{"compound": "HfV2N", "space_group": "No. 129", "method": "r²SCAN", "theoretical density [g/cm³]": 9.593, "⟨dNN⟩ [angstrom]": 2.222, "unit-cell edge length a [angstrom]": 3.171, "lattice constant c [angstrom]": 10.13, "average nearest-neighbor distance at the 5-coordinate Hf site [angstrom]": 2.245}